Simulation summary

PET-OMat-S (machine-learned potential) run on HfZrN2 (P4/mmm), on the lattice of HfTiN2 finished: K0 = 384 GPa
SevenNet-l3i5 (machine-learned potential) run on trigonal TiSiC₂ (P3m1, no. 156) finished: K0 = 180 GPa
PET-MAD-S 1.6 (machine-learned potential) run on trigonal Al₂AsBi (P3m1, no. 156) finished: K0 = 54 GPa
PET-MAD-S 1.6 (machine-learned potential) run on tetragonal Zn₃MgSb₂S (P4/mmm, no. 123) finished: K0 = 53 GPa
MACE-MPA-0 (machine-learned potential) run on InGaSe3 (R32) finished: K0 = 59 GPa
MACE-MPA-0 (machine-learned potential) run on cubic AgNa₃O (Pm3̄m, no. 221) finished: K0 = 32 GPa
Stillinger-Weber (force field) run on tetragonal ZnCdSe₂ (I4̄2d, no. 122) finished: K0 = 60 GPa
PET-OMat-S (machine-learned potential) run on rhombohedral PdPtRb₄ (R3̄m, no. 166) finished: K0 = 12 GPa
PET-OMat-S (machine-learned potential) run on monoclinic CrMoC₂S₂ (P2/m, no. 10) finished: K0 = 126 GPa
PBE run on Au finished: K0 = 141 GPa; vs observed: bulk modulus 167 GPa (fcc, 298 K)
GFN1-xTB (tight binding) run on monoclinic ZrSi₅N₈ (Pm, no. 6) finished: K0 = 153 GPa
revPBE+D3(BJ) run on dhcp Al (P6₃/mmc, no. 194), starting from the P63/mmc structure finished: K0 = 94 GPa; vs observed: Al (Fm-3m): bulk modulus 72.2 GPa (isothermal)